First-principles data

PBEsol predicts that Ti8Mg3Cd [C2/m] has a mean distance from Mg to its 4 nearest neighbours of 2.809 Å and a mean distance from Cd to its 4 nearest neighbours of 2.809 Å.

PET-MAD-S 1.6 (machine-learned potential) gives Li₂B₂STe₂Se [C2] a shear modulus (Hill average) of 27.68 GPa, a Young's modulus (Hill average) of 69.51 GPa, a Poisson's ratio (Hill average) of 0.256, a longitudinal speed of sound in a polycrystal of 4.432 km/s, a transverse speed of sound in a polycrystal of 2.539 km/s and an elastic Debye temperature of 312.4 K.